{"formula": "amorphous SiO2 surface bearing 4.1 OH groups per nm²", "case": "inhibitor layer of phenol (bound by phenol + OH* → C6H5O* + H2O), 1.45 nm² cell, 0.7 molecules per nm²", "xc": "r2SCAN+rVV10", "remark": "one patch of a glass that a learned potential made; the slab has a lower form; this layer may not form", "highest occupied state of the slab referenced to the vacuum level [eV]": -6.71, "lowest unoccupied state of the slab, referenced to vacuum [eV]": -1.83}
{"formula": "otherwise H-covered Si(001) with a (2×1) reconstruction", "case": "reaction Si3H8(g) → Si2H5* + SiH3* (dissociative adsorption) at neighbouring atoms of two dimers in one row (bare Si and bare Si), 2.36 nm² cell", "xc": "r2SCAN+rVV10", "Si–Si interatomic distance in the product geometry, shorter of the two new bonds [Å]": 2.34, "length of the longer of the two new Si–Si bonds in the product [Å]": 2.35}
{"formula": "Cu", "sg": "Fm-3m, no. 225", "case": "selenium on a copper site at a coherent twin boundary (CTB) on (111)", "xc": "r²SCAN", "remark": "not checked against measurements", "segregation energy at the site closest to the fault plane (negative = bound) [eV]": -0.076}
{"formula": "the Σ5 (210)[001] symmetric tilt grain boundary in CsCl-type IrAl", "xc": "RPBE", "remark": "not checked against measurements", "σ_GB (grain boundary energy) [J/m^2]": 1.252}
{"formula": "wurtzite GaN with Sc on 41.7% of the cation sites", "case": "(0001) film at +3% biaxial strain, one quasi-random Ga28Sc20N48 cell, single domain", "xc": "r2SCAN+rVV10", "remark": "not checked against measurements", "stiffness coefficient C11 [GPa]": 255, "stiffness coefficient C12 [GPa]": 130, "stiffness coefficient C13 [GPa]": 120, "stiffness coefficient C33 [GPa]": 139, "stiffness coefficient C44 [GPa]": 95}
{"formula": "surface reaction CH3OH* + I* ⟶ CH3O* + HI* on the Mo(321) slab", "xc": "r2SCAN+rVV10//rev-vdW-DF2", "remark": "the same calculation in rev-vdW-DF2 missed its lab check", "reaction barrier referenced to the separately adsorbed reactants [eV]": 1.04}
{"formula": "amorphous InGaZnO4 (cooled at 270 K/ps)", "case": "O atom (bonded to 3 Ga and 1 Zn; 3.33 Å from the defect) at an O vacancy (charge 0; the missing O was bonded to 1 In and 3 Zn; nearest metals In at 1.4 Å, Zn at 1.7 Å, Zn at 2.1 Å, Zn at 2.4 Å and Ga at 3.7 Å)", "xc": "r²SCAN", "remark": "not checked against measurements; a learned potential made the glass; with the core hole its sign may differ", "initial-state O 1s core-level binding energy shift relative to the O average in the defect-free film [eV]": 1.23, "O 1s binding energy shift in the initial-state approximation, relative to the same atom without the defect [eV]": 0.33}
{"formula": "the gas-phase dissociative electron attachment e⁻ + GaH2(AsH3) → GaH(AsH3) + H⁻", "xc": "ωB97M-V//ωB97X-D3(BJ)", "remark": "not checked against measurements", "thermodynamic threshold (T = 0 K) [eV]": 1.00}
{"formula": "gaseous YBr2(NH2)⁺", "case": "doublet, cation of: amidodibromoyttrium", "xc": "ωB97X-D3(BJ)", "Hirshfeld charge q(Y) [e]": 1.02, "Hirshfeld q_min(Br) [e]": -0.15, "most positive Hirshfeld charge on a single Br atom [e]": -0.11, "stockholder (Hirshfeld) charge on the amido ligand [e]": 0.23, "Y Hirshfeld spin population": 0.01, "minimum stockholder (Hirshfeld) spin population at an individual Br atom": 0.00}
{"formula": "amorphous In-Ga-Zn-O (In:Ga:Zn = 1:1:2)", "case": "Zn atom (bonded to 4 O; 3.55 Å from the defect) at an O vacancy holding one H (charge -1; as H on metal; the missing O was bonded to 2 In and 2 Zn; nearest metals In at 1.7 Å, Zn at 1.9 Å, Zn at 2.0 Å, Zn at 2.6 Å and Zn at 3.3 Å)", "xc": "HSE06 on r2SCAN geometries", "remark": "such values missed their lab check; a learned potential made the glass; it may ionize in a larger cell; metals trap two of the electrons, and in HSE06 such forms are almost never as stable as charge +1; includes a lasting rearrangement of the glass", "zinc-67 quadrupolar coupling C_Q [MHz]": 12.8}
{"formula": "hydrogen interstitial (H_i) in a-In-Ga-Zn-O with In:Ga:Zn = 2:1:1", "case": "171-atom sample no. 2", "xc": "HISS", "remark": "a learned potential made the glass; the activation energy is too high, to judge by measurements", "long-range migration barrier from the lowest-energy site, charge state +1 [eV]": 1.24}
{"formula": "the gas-phase reaction Sb(NMe2)3 + H2O → Sb(NMe2)2(OH) + HNMe2", "xc": "CCSD(T)//PBE0-D3(BJ)", "remark": "not checked against measurements; the barrier from the reactants' complex may be much higher", "ΔH‡ (298 K), one step, relative to separated reactants [kJ mol⁻¹]": 23.6}
{"formula": "an O vacancy with added 2 F near the interface of amorphous Al2O3 on amorphous In3GaZn2O8", "case": "0.4 Å into the amorphous Al2O3 from interface 1", "xc": "r²SCAN", "remark": "one site in one model; shallow levels aren't counted", "stable charge state across the a-In3GaZn2O8 band gap [e]": 0.00}
{"formula": "H_O in a-InZnO (In:Zn = 1:1)", "case": "charge +1, with H bonded to In at 1.93 Å, In at 1.96 Å, and 2.72 Å from the nearest O", "xc": "r²SCAN", "remark": "a learned potential made the glass; this method's wavenumbers just missed their lab check", "highest H vibrational frequency in the harmonic approximation [cm⁻¹]": 1407, "net charge on H by Bader partitioning [e]": -0.46}
{"formula": "GaN", "case": "phosphorus-for-nitrogen substitution next to a fluorine interstitial defect, in its lowest form at each charge", "xc": "HSE", "remark": "not checked against measurements", "variation in defect formation energy with Fermi level at the top of the valence band, charge state -1, isotropic volume change of -1.5% [meV]": 424, "variation in defect formation energy with Fermi level at the top of the valence band, charge state -1, isotropic volume change of +1.5% [meV]": -412, "formation energy at -2% (001) biaxial strain relative to the unstrained crystal, charge state -1, Fermi level at the valence band maximum [meV]": 768, "formation energy at +2% (001) biaxial strain relative to the unstrained crystal, charge state -1, Fermi level at the valence band maximum [meV]": -876, "formation enthalpy change of the defect in charge state -1 with uniaxial loading along [100] to -1% strain, preferred orientation, Fermi energy at the valence-band edge [meV]": 76, "formation enthalpy change of the defect in charge state -1 with uniaxial loading along [100] to +1% strain, preferred orientation, Fermi energy at the valence-band edge [meV]": -172}
{"formula": "Ag", "sg": "Fm-3m, no. 225", "case": "free-standing (111) slab, 4.03 nm thick,, 17 atomic layers, 300 K, current along [10-1], by projection on atomic spheres", "xc": "r²SCAN", "fraction of the ballistic conductance carried by layer 7 from the top [%]": 5.9, "fraction of the ballistic conductance carried by layer 8 from the top [%]": 5.9, "fraction of the ballistic conductance carried by layer 9 from the top [%]": 5.9}
{"formula": "Si(GeH3)F2-H + HF (Si-H cleavage in water, SiGe cluster model)", "case": "3 further explicit waters, etchant at 1 mol/L, associative path", "xc": "DLPNO-CCSD(T)/CBS//B3LYP-D4 plus ωB97M-V/SMD solvation", "remark": "this method missed its lab check", "activation free energy at 25 °C (largest rise from the reactants or any earlier minimum) [kJ mol⁻¹]": 62.4, "per-bond log10 TST rate (rate in s⁻¹) for 1 M etchant at T = 25 °C": 1.9}
{"formula": "isolated neutral Sr–Pt atom pair", "case": "lowest electronic state found, relative to the separate atoms", "xc": "scalar-relativistic PBE0", "remark": "not checked against measurements; lacks spin-orbit coupling, which matters here", "E_int at R = 1.8 Å [eV]": 2.059, "E_int at R = 2 Å [eV]": -1.713, "E_int at R = 2.2 Å [eV]": -3.099}
{"formula": "one copper adatom on a 1×1 commensurate iridium overlayer two atomic layers thick on Rh(111)", "xc": "transition-state theory on r2SCAN+rVV10 with PBEsol's prefactor", "remark": "not checked against measurements; the program warned about an electronic state; the slab's magnetism may be an artefact; the added element's arrangement is assumed; only a scale, as the barrier is under 3 kT", "jump rate per path along the easiest diffusion direction at 400 °C [s⁻¹]": 1.4e+11}
{"formula": "hydrogen-containing amorphous carbon (36 at.% H, cell formula C96H54)", "case": "one NO molecule, at one cell's bottleneck, in a ring of 26 C atoms, centred 1.38 Å from the nearest atom of the undisturbed glass, closest contact N to H 1.56 Å", "xc": "r2SCAN on r2SCAN+rVV10 geometries", "remark": "not checked against measurements; the glass is a bond-switching model; the search can miss sites where the gas takes an electron or reacts; the barrier is only a lower bound for its path", "percolation barrier for permeation through the glass, measured from the free gas [eV]": 1.77, "energy barrier for diffusion along the easiest path through the glass (highest point minus lowest-energy site) [eV]": 1.90}
{"formula": "β-Ga2O3", "sg": "C2/m", "case": "vacancy on O's site, threefold (two tetrahedral Ga neighbors) O site, neutral, averaged over directions", "xc": "PBEsol (partly with r2SCAN force constants) + T-matrix and Boltzmann transport", "remark": "the same calculation in r2SCAN missed its lab check; a lower structure may have been missed; this charge state may not be the stable one", "300 K lattice thermal conductivity at a defect density of 1E17 cm-3 [W/(m K)]": 17.0, "lattice thermal conductivity at 300 K for a defect concentration of 1 × 10¹⁸ cm⁻³ [W/(m K)]": 16.9, "κ_L at 300 K with 1 × 10¹⁹ defects/cm³ [W/(m K)]": 16.7, "300 K lattice thermal conductivity at a defect density of 1E20 cm-3 [W/(m K)]": 15.1, "κ_L at 300 K with 1 × 10²¹ defects/cm³ [W/(m K)]": 10.2}
{"formula": "RhNiP", "sg": "P4/nmm, no. 129", "case": "r2SCAN structure", "xc": "HSE06 + Boltzmann transport with a constant mean free path", "remark": "the same calculation in r2SCAN missed its lab check; a component's sign depends on the scattering that is assumed", "ordinary R_H at 295 K (H ∥ a, low-field limit, negative if electron-like) [×10⁻¹⁰ m³/C]": -2.86, "weak-field ordinary Hall constant at 295 K for a c-axis field (positive if hole-like) [×10⁻¹⁰ m³/C]": 1.05, "ordinary Hall coefficient R_0 in the weak-field limit at 295 K, averaged over directions (negative for electron-like carriers) [×10⁻¹⁰ m³/C]": -1.56}
{"formula": "the gas-phase dissociation MoO2Cl(NMe2) → MoO2(NMe2) + Cl", "xc": "PBE0-D3(BJ)//ωB97X-D3(BJ)", "remark": "not checked against measurements", "BDE(0 K) [eV]": 4.34}
{"formula": "gas-phase ion-pair formation e⁻ + Ge(vinyl) → Ge⁺ + C2H3⁻ + e⁻", "xc": "r2SCAN-D4//ωB97X-D3(BJ)", "remark": "not checked against measurements", "thermodynamic threshold (T = 0 K) [eV]": 10.43}
{"formula": "AlN", "case": "ruthenium-for-aluminum substitution, net spin 2 μB at charge -1 and 3 μB at charge -2", "xc": "DD-r2SCAN", "remark": "the spin is unsure", "(−/2−) level relative to the valence band maximum [eV]": 4.66, "(−/2−) level's depth below the conduction band minimum [eV]": 1.99}
{"formula": "the reaction Ni(dmap)* → Ni* + dmap* on Al/Ni-terminated NiAl(110)", "case": "dmap: 1-dimethylamino-2-propoxide", "xc": "rev-vdW-DF2", "d_TS(Ni-N), breaking bond [Å]": 2.71, "imaginary frequency of the transition state (magnitude, rigid slab) [cm⁻¹]": 76, "net atomic Bader charges summed over the adsorbate in the transition state [e]": -1.43, "ΔE_ZPE‡ for the forward reaction [eV]": -0.07}
{"formula": "isolated neutral Rh–Ir atom pair", "case": "lowest electronic state found, relative to the separate atoms", "xc": "scalar-relativistic ωB97M-V", "remark": "not checked against measurements", "E_int at R = 0.9 Å [eV]": 408.7, "E_int at R = 1 Å [eV]": 244.5}
{"formula": "gas-phase dissociative electron attachment e⁻ + SiCl2(OSiMe3) → SiCl(OSiMe3) + Cl⁻", "xc": "r2SCAN-D4//ωB97X-D3(BJ)", "remark": "not checked against measurements", "thermodynamic threshold (T = 0 K) [eV]": -0.47}
{"formula": "wurtzite Al0.67Sc0.33N with Ca on 4.17% of the cation sites and Si on 4.17% of the cation sites", "case": "stress-free, one quasi-random Al28Sc16Si2Ca2N48 cell, single domain", "xc": "r2SCAN+rVV10", "clamped-ion contribution to the piezoelectric constant e33 [C/m²]": -0.52, "e33^int [C/m²]": 2.89, "clamped-ion C33 [GPa]": 361}
{"formula": "[Ta(C2F3O2)(OH)4(H2O)](aq)", "case": "distorted octahedral, singlet, ligand bound by 1 carboxyl O; ligand, in any protonation state: trifluoroacetate", "xc": "B3LYP-D4/C-PCM with no outer waters", "highest harmonic vibrational frequency [cm⁻¹]": 3828}
{"formula": "product-side complex in the gas-phase protolytic ligand exchange CuCl + HI → CuI + HCl", "case": "singlet", "xc": "ωB97X-D3(BJ)", "H–Cl separation for the bond created by the reaction [Å]": 1.29, "H-Cl MBO (bond formed on reaction)": 0.95}
{"formula": "ZnTe", "case": "tungsten interstitial defect", "xc": "r2SCAN+rVV10", "remark": "this charge state isn't settled", "shortest W–Zn bond length, q = -2 [Å]": 2.52}